DFT results

incoming Si atom adsorbed on Rh(211) with 4.5 Si per nm² already on the surface, supercell area of 1.78 nm² / rev-vdW-DF2 / shortest Si–Rh bond length between adsorbate and surface 2.43 Å / shortest adsorbate-surface Si-Si bond length 2.69 Å